Calculated properties

Task: estimate the DFT-LDA result for ordered Sn0.2Si0.4Ge0.4 in Cm, No. 8 (remark: doubtful: it includes the strain energy of another functional's geometry).
Answer: enthalpy of mixing ΔH_mix from the C2/m end members SnGe4 and SnSi4 13.43 meV/atom